## baddeleyite titanium(IV) oxide
r²SCAN+rVV10 results
heat of formation: -3.35 eV per atom
experiment: TiO2 (phase not stated): formation enthalpy -944.7 kJ/mol (298 K)

## silver orthogermanate in No. 137
r2SCAN results
heat of formation: -0.62 eV per atom

## Tl3BiBr6 in No. 14
PBE results
heat of formation: -0.85 eV per atom

## KNa2CoO4 in No. 121
r2SCAN results
heat of formation: -1.39 eV per atom